## gaseous RhF(OH), name: fluoro(hydroxo)rhodium
ωB97X-D3(BJ) results
energy of zero-point vibrations: 0.376 eV

## amorphous In-Ga-Zn oxide (In:Ga:Zn = 1:3:6), defect-free
LAK on r2SCAN geometries results
remark: such values missed their lab check; a learned potential made the glass
mean absolute ¹⁷O quadrupolar coupling constant C_Q averaged over 4 quenched samples: 3.32 MHz
lowest per-sample mean magnitude of the ¹⁷O nuclear quadrupole coupling constant C_Q across 4 quenched samples: 3.07 MHz
average absolute oxygen-17 quadrupole coupling constant C_Q (largest of 4 quenched samples): 3.54 MHz
scatter (1σ) of the mean size of the quadrupole coupling C_Q of ¹⁷O (over 4 quenched samples): 0.20 MHz
mean size of the quadrupole coupling C_Q of ⁶⁷Zn (mean over 4 quenched samples): 23.3 MHz
mean size of the quadrupole coupling C_Q of ⁶⁷Zn (lowest of 4 quenched samples): 22.1 MHz

## Hf$_{0.5}$Zr$_{0.5}$O$_{2}$/SiO$_{2}$/Si(001), Hf atom (bonded to 7 O at 2.03 to 2.39 Å; 5.1 Å into the amorphous Hf0.5Zr0.5O2 from the SiO2/Hf0.5Zr0.5O2 interface nearest the channel's lower face) in a stack
HSE06 hybrid DFT results
remark: one small model of the interface
ground-state intrinsic atomic orbital (IAO) charge on the hafnium atom: 1.58 e

## polar orthorhombic (Pca21) HfO2 with Er on 6.25% of the cation sites and compensating vacancies on 1.56% of the O sites, (111) film at 0% biaxial strain, one quasi-random Hf30Er2O63 cell, single domain, axis 1 the long one and 3 along the polarization as counted from fluorite
DFT (PBEsol) results
remark: not checked against measurements
elastic constant C$_{11}$: 373 GPa
elastic constant C$_{22}$: 382 GPa
elastic constant C$_{33}$: 379 GPa
elastic constant C$_{23}$: 128 GPa
elastic constant C$_{13}$: 118 GPa
elastic constant C$_{12}$: 149 GPa